Simulation summary

We ran r²SCAN ΔSCF on r²SCAN+rVV10 geometries on a surface Ni atom (bonded to 4 Si, and to Cl of the adsorbate; 0.1 Å above the adsorbate-free surface's top heavy atom) beside intact adsorbed WCl5 on pristine NiSi(010) in the Pnma setting with b as the smallest lattice parameter (θ = 0.89 nm⁻²) (remark: its lab check passed, but had no case like this; the thin slab distorts; the surface is metastable, as it has a lower form; at best metastable, as a reacted form is lower) and found that its binding energy offset of the nickel 2p3/2 photoemission peak from the substrate's own peak is -0.90 eV, its ΔBE_initial(Ni 2p3/2) vs. substrate peak is -0.83 eV and its final-state (screening) contribution to the Ni 2p3/2 binding energy shift from the substrate line is -0.07 eV.